DFT results

AlCu₂LaMg (space group I4̄m2, No. 119) by HSEsol => calculated band-gap energy 0.00 eV
Bi₄Mg₅Sr (space group P3̄m1, No. 164) by PET-OMat-S+D3(BJ) (machine-learned potential) => mean atomic volume 29.2 Å3/atom